{"compound": "amorphous InGaO_x (In/Ga = 3/1)", "system": "In atom (bonded to 6 O; 2.62 Å from the defect) at an O vacancy holding two H (charge +2; as one H on metal and a hydroxyl; the missing O was bonded to 2 In and 2 Ga; nearest metals Ga at 2.0 Å, In at 2.2 Å, Ga at 2.2 Å, In at 2.7 Å and Ga at 3.4 Å)", "method": "r2SCAN", "remark": "such values missed their lab check, which had only other elements; a learned potential made the glass", "¹¹⁵In quadrupolar coupling constant C_Q [MHz]": 189, "asymmetry parameter η of the electric field gradient tensor": 0.79}
{"compound": "beta-Si3N4", "system": "As-for-N substitution, charge-neutral, N site (Wyckoff 6h), off-center As in the optimized geometry", "method": "r2SCAN + T-matrix", "remark": "not checked against measurements; this method makes the pure crystal's conductivity far too high", "ν_res for phonon scattering [THz]": 3.2}
{"compound": "RhCl(CO)2* → Rh(CO)2* + Cl* on Rh(111) already carrying 6.0 × 10¹⁴ CH3/cm²", "system": "surface cell area 1.01 nm²", "method": "harmonic transition-state theory on optB88-vdW//rev-vdW-DF2", "remark": "the same calculation in rev-vdW-DF2 missed its lab check on clean surfaces' barriers; the layer rearranges into a higher form than its reference, and a lower one may exist; the search may have missed a lower arrangement of the layer; may be too fast, as any rise to the separated fragments isn't counted", "log10(k1/s⁻¹), forward step, T = 200 °C": 9.5, "log10(k1/s⁻¹), forward step, T = 300 °C": 10.2, "log10(k1/s⁻¹), forward step, T = 400 °C": 10.6, "common logarithm of the reaction probability per surface collision from the gas phase at 300 °C, layer blocking not included": 0.0}
{"compound": "fluorinated monoclinic HfO2(-111) with a surface F density of 18.3 × 10¹⁴ cm⁻²", "system": "C atom (bonded to 3 H and C) of intact adsorbed EtSH, surface coverage 0.76 nm⁻²", "method": "r2SCAN on r2SCAN+rVV10 geometries", "remark": "the surface is metastable, as it has a lower form; a bond of the surface opens", "Bader atomic charge q(C) in the electronic ground state [e]": 0.05, "Bader charge on C in the core-hole state, including the charge of the hole [e]": -1.09, "increase in the adsorbate's Bader electron population with the core hole (an overestimate of the charge transfer)": 0.10}
{"compound": "tetragonal ZrO2 (P42/nmc)", "system": "polar-phase (011) in-plane lattice, ε∥ = +3%, this phase in its lowest-energy epitaxial orientation", "method": "r2SCAN+rVV10", "remark": "the tetragonal cell is distorted, and is tetragonal only on average", "mean Z* of Zr [e]": 5.34, "mean Z* of O [e]": -2.67}
{"compound": "InGaZnO4 in a low-density amorphous state at 4.75 g/cm³", "system": "O atom (bonded to 2 In and 1 Zn; 3.71 Å from the defect) at interstitial H (charge -1; as a hydroxyl; nearest metals Ga at 2.3 Å, In at 2.6 Å, Zn at 3.0 Å, Ga at 3.1 Å and In at 3.1 Å)", "method": "r2SCAN", "remark": "not checked against measurements; a learned potential made the glass; metals trap two of the electrons, and in HSE06 such forms are almost never as stable as charge +1; without the cell's charged background, about 0.2 eV higher per unit of positive charge; with the core hole its sign may differ", "O 1s XPS binding energy shift (initial-state approximation) referenced to the mean of all O sites in the defect-free film [eV]": -0.53, "defect-induced initial-state shift in the O 1s binding energy of the same atom [eV]": -0.15}
{"compound": "MoF4(NCO) + F⁻ channel of DEA to gaseous MoF5(NCO)", "method": "ωB97M-V//ωB97X-D3(BJ)", "remark": "not checked against measurements", "thermodynamic threshold (T = 0 K) [eV]": 0.04}
{"compound": "Ti–O bond-breaking reaction of the TiO2 model cluster Ti(OH)3-OTi(OH)3 with HO2⁻ (O–O bond retained) in water", "system": "3 additional explicit water molecules, 1 M etchant, pathway in which the metal first binds the incoming group", "method": "B3LYP-D4/C-PCM", "remark": "this method missed its lab check; the metal has fewer neighbors than in many solids, so may react far more easily than its film; the metal may hold too few waters; ωB97M-V's barriers on metals are below measured ones; forms with a further bridge, which can be much lower, were left out", "Gibbs free energy increase at 25 °C between the two points that define the ωB97M-V barrier [kJ mol⁻¹]": 52.0}